DFT results

crystal  symmetry  case  method  result
BaSrTi2O6  #38  -1% equibiaxial strain in (010)  rev-vdW-DF2  harmonic average of the effective mass of holes over crystal directions 1.140 mₑ
Y2Sc2GaN5  #160  -3% equibiaxial strain in (0001)  MS2  harmonic average of the effective mass of holes over crystal directions 0.496 mₑ
Pb7S4Se3  #166  43% unlike-species pairs, R-3m ordering  AM05  ΔE relative to the R-3m ordered structure (29% unlike pairs) 0.026 meV/atom
Chevrel-phase Mo6TlSe8  -  -  GFN1-xTB (tight binding)  V/N 23.0 Å³/atom
Ba2TiSnO6  P4/mmm  -0.5% biaxial strain in the (001) plane  CHGNet 0.3.0+D3(BJ) (machine-learned potential)  E_strain 0.631 meV/atom; avg. in-plane stress (+ = tension) -1.453 GPa
TlSrWNbO6  #216  same cell size and shape as KSrWNbO6  DFT (r2SCAN)  average distance from each atom to its closest neighbor 2.144 Å; mean bond length between the Tl site and its 12 nearest neighbours 2.821 Å
MgCdSeTe  Pmm2  -  hybrid DFT (HSE06)  calculated lowest direct bandgap 2.092 eV
MgSnO2  #74  -  r2SCAN+D3(BJ)  harmonic average of the effective mass of holes over crystal directions 0.496 mₑ